First-principles data

At the SevenNet-l3i5 (machine-learned potential) level, CrMoSi₃C₅ [R3m] shows a wavenumber of the lowest-lying optical phonon at the Brillouin zone centre (negative if imaginary) of 59.87 1/cm.
At the PET-OMAD-S (machine-learned potential) level, V₅Nb₃ [P4/mmm] shows a wavenumber of the lowest-lying optical phonon at the Brillouin zone centre (negative if imaginary) of 14.90 1/cm.
According to PBEsol, Cd2HfZrN4 [P2/m] has a wavenumber of the lowest-lying optical phonon at the Brillouin zone centre (negative if imaginary) of 65.08 1/cm, a direction-averaged optical dielectric constant of 9.894 and an orientationally averaged refractive index in the long-wavelength limit of 3.145.
At the SevenNet-0 (machine-learned potential) level, Hf6ZnBi2 [P-62m] shows a wavenumber of the lowest-lying optical phonon at the Brillouin zone centre (negative if imaginary) of 45.20 1/cm.
At the PET-OMat-S (machine-learned potential) level, ZnSc₂GeN₄ [I4̄2m] shows a wavenumber of the lowest-lying optical phonon at the Brillouin zone centre (negative if imaginary) of 154.1 1/cm.
At the LDA level, AuSnBi [I4mm] shows a wavenumber of the lowest-lying optical phonon at the Brillouin zone centre (negative if imaginary) of 35.68 1/cm.
At the PET-OMAD-S (machine-learned potential) level, Pd₆PbSb [P4/mmm] shows a wavenumber of the lowest-lying optical phonon at the Brillouin zone centre (negative if imaginary) of 56.92 1/cm.
At the SevenNet-l3i5 (machine-learned potential) level, BaSr₃Mg₄Bi₄S₂ [Amm2] shows a wavenumber of the lowest-lying optical phonon at the Brillouin zone centre (negative if imaginary) of 44.67 1/cm.
At the PET-MAD-S 1.6 (machine-learned potential) level, TaTi₃C₄ [Pm3̄m] shows a wavenumber of the lowest-lying optical phonon at the Brillouin zone centre (negative if imaginary) of 178.5 1/cm.
According to r2SCAN, In₃GaAs₂Sb₂ [Pmm2] has a wavenumber of the lowest-lying optical phonon at the Brillouin zone centre (negative if imaginary) of 37.26 1/cm.
According to MACE-MPA-0 (machine-learned potential), Ag₂SbInSe₄ [Ama2] has a wavenumber of the lowest-lying optical phonon at the Brillouin zone centre (negative if imaginary) of -28.15 1/cm.
At the LDA level, LiVPtHg [F4̄3m] shows a wavenumber of the lowest-lying optical phonon at the Brillouin zone centre (negative if imaginary) of 155.3 1/cm.
At the PET-OMAD-S (machine-learned potential) level, MgNa₂SnS₄ [P4̄2m] shows a wavenumber of the lowest-lying optical phonon at the Brillouin zone centre (negative if imaginary) of 75.42 1/cm.
At the HSEsol level, LiYbSe₂ [R3̄m] shows a wavenumber of the lowest-lying optical phonon at the Brillouin zone centre (negative if imaginary) of 126.4 1/cm.
At the HISS level, TiCu3 [Pm-3m] (remark: doubtful) shows a wavenumber of the lowest-lying optical phonon at the Brillouin zone centre (negative if imaginary) of 103.5 1/cm.
According to SOGGA, Mn₂CoPb [F4̄3m] has a wavenumber of the lowest-lying optical phonon at the Brillouin zone centre (negative if imaginary) of 159.1 1/cm.
At the MACE-MPA-0 (machine-learned potential) level, RuNb₃C₂N₂ [P3m1] shows a wavenumber of the lowest-lying optical phonon at the Brillouin zone centre (negative if imaginary) of -44.61 1/cm.
At the PBEsol level, Hg3Zn5S7Se [P3m1] shows a wavenumber of the lowest-lying optical phonon at the Brillouin zone centre (negative if imaginary) of 18.15 1/cm.
According to r2SCAN, RbNaRhF₆ [P312] has a wavenumber of the lowest-lying optical phonon at the Brillouin zone centre (negative if imaginary) of 45.59 1/cm.
According to PBEsol, Hg₂Zn₅Se₇ [I4̄m2] has a wavenumber of the lowest-lying optical phonon at the Brillouin zone centre (negative if imaginary) of 14.01 1/cm.
At the MACE-MPA-0 (machine-learned potential) level, Hg4MgSe2Te3 [R3m] shows a wavenumber of the lowest-lying optical phonon at the Brillouin zone centre (negative if imaginary) of 18.17 1/cm.
According to MACE-MPA-0 (machine-learned potential), CoTa2Ge2 [C2/m] has a wavenumber of the lowest-lying optical phonon at the Brillouin zone centre (negative if imaginary) of 66.32 1/cm.
At the MACE-MPA-0 (machine-learned potential) level, PbMgSn₂Te₄ [Cmmm] shows a wavenumber of the lowest-lying optical phonon at the Brillouin zone centre (negative if imaginary) of 30.14 1/cm.
At the MACE-MPA-0 (machine-learned potential) level, Cs3K2AgSb2 [R-3m] shows a wavenumber of the lowest-lying optical phonon at the Brillouin zone centre (negative if imaginary) of 29.98 1/cm.
According to SevenNet-l3i5 (machine-learned potential), AuScTe₂ [I4̄2d] has a wavenumber of the lowest-lying optical phonon at the Brillouin zone centre (negative if imaginary) of 18.10 1/cm.
According to r2SCAN+D3(BJ), C5H9NO3S [P1] (at 4.5 GPa) has a wavenumber of the lowest-lying optical phonon at the Brillouin zone centre (negative if imaginary) of 104.6 1/cm.
According to PBEsol, YRu₂NiGa₄ [R3̄m] has a wavenumber of the lowest-lying optical phonon at the Brillouin zone centre (negative if imaginary) of 89.43 1/cm.
At the PET-OMat-S (machine-learned potential) level, Sc₆NiZn₅ [Immm] shows a wavenumber of the lowest-lying optical phonon at the Brillouin zone centre (negative if imaginary) of 62.33 1/cm.
At the SG4 level, TaCu3 [P63/mmc] shows a wavenumber of the lowest-lying optical phonon at the Brillouin zone centre (negative if imaginary) of -27.01 1/cm.
At the EAM (force field) level, Co₄Pt₅Cu [P4/mmm] shows a wavenumber of the lowest-lying optical phonon at the Brillouin zone centre (negative if imaginary) of 42.04 1/cm.
At the EAM (force field) level, Pt₂PdNi₃ [P2/m] shows a wavenumber of the lowest-lying optical phonon at the Brillouin zone centre (negative if imaginary) of 56.21 1/cm.
According to HSE06, RhPt₃ [Pm3̄m] has a wavenumber of the lowest-lying optical phonon at the Brillouin zone centre (negative if imaginary) of 131.8 1/cm.